Sc2MgHf (P4/mmm, No. 123) was studied in r²SCAN, where its unscreened Drude plasma energy equals 2.96 eV, its minimum unscreened plasma energy over polarizations equals 1.57 eV, its lowest bulk plasmon energy equals 13.99 eV, its plasmonic FOM (−Re ε/Im ε) at 633 nm equals 0.14, its solar absorptance of an opaque sample equals 40 % and its visible light transmission (VLT) through a 10 nm film equals 28 %. K3NpMo2O10 (P-1, No. 2) was studied in r²SCAN, where its stiffness coefficient c44 equals 17.9 GPa, its stiffness coefficient c55 equals 11.0 GPa, its stiffness coefficient c66 equals 14.9 GPa, its stiffness coefficient c14 equals -2.1 GPa, its stiffness coefficient c15 equals -4.8 GPa and its stiffness coefficient c16 equals -0.9 GPa.